{"formula": "Ga6InAs3Sb4", "sg": "R3m, rhombohedral", "xc": "PBE", "volume [Å^3/atom]": 28.2}
{"formula": "NbSi2CGe2", "sg": "P3m1, trigonal", "case": "on the lattice of ZrSi2CGe2", "xc": "PBEsol", "mean NN distance [Å]": 2.233, "average of the 10 shortest interatomic distances from the Nb site [Å]": 2.963}
{"formula": "HfZrO4", "sg": "P2_1/c, monoclinic", "xc": "PBE", "remark": "doubtful: it includes the strain energy of another functional's geometry", "total energy with respect to the Pmmn structure [meV per atom]": -19.33}
{"formula": "TaNbTe5", "sg": "Pm, monoclinic", "xc": "PBE", "avg. 1NN shell distance (Te site) [Å]": 2.778}